Simulation summary

Y3MnAl3SiGe (space group P-6) was studied in TM, where its density of states N(E) averaged over approximately EF ± 0.4 eV equals 0.463 states/eV per atom, its spin polarisation of the electronic states near the Fermi level equals -40.03 % and its max. atomic spin moment ms equals 2.218 μ_B.
Within HSE06, cadmium on the indium site (Cd_In) in ordered ZnIn₁.₅Al₀.₅O₄ (space group R3̄m, no. 166) (1 of 6 replaced) is found to have a calculated largest energy gap near the Fermi level of 2.335 eV, a calculated E_LUMO − E_HOMO of 0.000 eV, a net spin magnetic moment per cell of 1 μ_B and a max. atomic spin moment ms of 0.157 μ_B.
Within PET-OMAD-S (machine-learned potential), Sc substituting for Hf in HfGe2 (space group P3212) (1 in 9) is found to have a substitution energy of 0.1 eV.
The (010) surface of Ag3SF2 (space group Immm) (9.8 Å film) was studied in optB88-vdW, where its calculated electronic band gap equals 0.0 eV.